* bare Cu(111) surface, surface Cu atom (bonded to 9 Cu, and to Br and Hf of the adsorbate; 0.1 Å above the adsorbate-free surface's top heavy atom; one of 2 alike) beside intact adsorbed HfBr4, coverage 1.14 per nm²: RPBE ΔSCF on r²SCAN+rVV10 geometries (remark: its lab check passed, but had no case like this) EB(Cu 2p3/2) (EF = 0, calibrated to one experimental line) 932.62 eV, Cu 2p3/2 chemical shift referenced to the substrate's own Cu 2p3/2 line -0.19 eV